Computed values

DFT (r2SCAN) gives MoRu4Al3 [P4/mmm] a volume of 14 Å³ per atom.

PBEsol+U predicts that Zn2ScGa3O8 [R-3m] has a calculated band gap of 3.0 eV.

PET-OMat-S (machine-learned potential) gives hexagonal Ni2Si [P-62m, no. 189] a formation energy of -0.5 eV per atom. Experiment gives Ni2Si (anti-PbCl2 type, low-temperature form, Pnma) a formation enthalpy of -132 kJ/mol (298 K).

hybrid DFT (HSE06) predicts that ReFePt [P3m1] (remark: not the ground state) has a magnetic moment of 1.1 μB per atom.